Calculated properties

| crystal | space group | system | theory | remark | result |
|---|---|---|---|---|---|
| ordered Zr1.75Ti0.25Co | P1 | middle pair | r2SCAN+SOC | doubtful: it includes the strain energy of another functional's geometry | interaction energy of the pair (negative for attraction) -0.042 eV |
| barium chromium sulfide BaCrS3 | P6_3/mmc | (10-10)-oriented surface, 5.7 Å slab | DFT-PBEsol | - | net magnetic moment 0.36 μB/atom |
| barium vanadium nitride Ba2VN3 | Cmce | As_{N} (site 2 of 3), substitution level 1/12 | DFT-PBEsol | - | substitution energy 1.17 eV |
| TiMo2Ge6 | C222 | neutral Mo vacancy, 36-atom cell | DFT (LDA) | - | density of states within about 0.4 eV of the Fermi level 0.415 states/eV per atom |
| lithium gold phosphide LiAuP2 | Cc | Pd_{Au}, substitution level 1/10 | r2SCAN+SOC | doubtful: it includes the strain energy of another functional's geometry | substitution energy 0.42 eV |
| ordered Cd0.5Zn0.5Se0.5Te0.5(010) slab | Cc | 12.9 Å slab | HISS | - | ionization energy 6.25 eV |
| magnesium bismuth fluoride MgBi2F12 | P-1 | Cl_{F} (site 4 of 6), substitution level 1/24 | vdW-DF | doubtful: it includes the strain energy of another functional's geometry | substitution energy 2.11 eV |
| ordered Hf0.125Zr0.25Ti0.625N | R3m | - | PET-OMat-S (machine-learned potential) | - | formation energy -1.76 eV/atom |
| TiS | P63/mmc | Bi substituting for Ti, 1 in 18 | DFT-r2SCAN | - | density of states within about 0.4 eV of the Fermi level 0.656 states/eV per atom |
| GaBAs2(11-20) slab | P3m1 | 14.6 Å slab | mTASK | - | ionization energy 4.35 eV |
| intermetallic HgSnBi2(11-20) slab | R-3m | 8.8 Å slab | HSE12 | - | theoretical band gap 0.00 eV |
| intermetallic ScZr2Co | Pnma | - | r2SCAN+rVV10 | - | density of states within about 0.4 eV of the Fermi level 1.029 states/eV per atom |
| intermetallic Fe4CoAl2(0001) slab | R-3m | 5.8 Å slab | HISS | doubtful | work function 3.78 eV |
| YbGa2Al2 | I4/mmm | neutral Al-on-Yb antisite, 25-atom cell, from the pure elements | DFT-r2SCAN | - | formation energy 3.33 eV |
| intermetallic La2Ir6Zn | P-3m1 | - | r2SCAN+rVV10 | - | theoretical band gap 0.00 eV |
| ScGe2TaO8 | I-4m2 | Va_{Ge}^{×} (site 1 of 2), supercell of 24 atoms | DFT-r2SCAN | doubtful: differences from other cells or methods may come from unequal k-meshes, smearings or other settings | largest spin moment on one atom 0.804 μB |
| iridium antimonide IrSb | P6_3/mmc | (11-20)-oriented surface, 8.0 Å slab | DFT-PBEsol | - | surface energy 1.22 J/m2 |
| Li2ZnSiS2Te2 | C2 | - | DFT-r2SCAN | - | transverse speed of sound in a polycrystal 2.237 km/s; elastic Debye temperature 259.8 K |
| intermetallic CaZnIn5 | P4/mmm | Pb_{In} (12-fold site), substitution level 1/20 | DFT-PBEsol | - | density of states within about 0.4 eV of the Fermi level 0.405 states/eV per atom |
| dicalcium magnesium disilicate | P-42_1m | Au_{Mg}, substitution level 1/4 | MACE-MPA-0 (machine-learned potential) | - | substitution energy 6.81 eV |
| Ga6AlAs4Sb3 | Cm | Se substituting for Sb (site 3 of 3), 1 in 9 | DFT (LDA) | doubtful: it includes the strain energy of another functional's geometry | substitution energy -0.27 eV |
| Rb2Cd2SSe2(110) slab | C2/m | 12.2 Å slab | AM05 | - | ionization energy 3.79 eV |
| AsSe2 | C2/m | - | rVV10 | - | hole mass (harmonic mean over directions) 0.176 m_e |
| lanthanum palladium oxide La2PdO2 | I4/mmm | - | DFT-r2SCAN | - | theoretical widest gap near the Fermi level 0.584 eV; theoretical gap between filled and empty levels 0.584 eV |
| BaGa3Al | - | (100) film, about 11 Å thick, with In for the outermost Al | HISS | - | theoretical band gap 0.00 eV |
| intermetallic V4CrMn(110) slab | P4/mmm | 8.1 Å slab | DFT-HSE06 | doubtful: it includes the strain energy of another functional's geometry | surface energy 3.24 J/m2 |
| intermetallic Sr2Pd2Bi3 | - | film with its surfaces parallel to the (100) planes, with a thickness of about 11 Å, orientation given in the ordered crystal's own axes | DFT (LDA) | - | work function 2.95 eV |
| titanium nickel silicide TiNiSi | P-62m | (10-10)-oriented surface, 20.9 Å slab | DFT-PBEsol | - | work function 3.69 eV |
| ordered Mg0.4Zn0.2Cd0.4O | Cm | - | HSEsol | doubtful: it includes the strain energy of another functional's geometry | energy of mixing from Mg2Zn3O5 and Mg2Cd3O5 in the Imm2 structure 4.397 meV/atom |
| ordered Hg0.5Zn0.5Te(110) slab | I-42d | 6.7 Å slab | MS-B86bl | - | electron affinity 3.70 eV |
| AlB2P3 | P3m1 | Va_{Al}^{×} (site 1 of 2), supercell of 36 atoms | SCAN+rVV10 | - | theoretical gap between filled and empty levels 0.000 eV |
| Y4ZrN5 | I4/m | neutral Zr-on-Y antisite, 30-atom cell, from the pure elements | DFT-HSE06 | doubtful: it includes the strain energy of another functional's geometry | formation energy 0.25 eV |